DFT results

Formula & Space group & Theory & Result \\
\hline
F3 O4 S1 Sb1 & P2_12_12_1 & HSE06+D3 & mean atomic volume 13.7 Å³/atom \\
Fe4 Si7 Ti4 & I4/mmm & DFT-r2SCAN & ρ 5.24 g/cc; energy above the lowest-energy combination of other phases -13 meV/atom; cohesive energy 5.27 eV atom⁻¹; density of states at the Fermi level 0.46 per eV per atom \\